Computed values

ordered Sn₀.₂Si₀.₈C in R3m, +1.2% biaxial strain parallel to (101̄0) / GFN1-xTB (tight binding) / theoretical smallest valence-to-conduction band gap at the same k-point 2.643 eV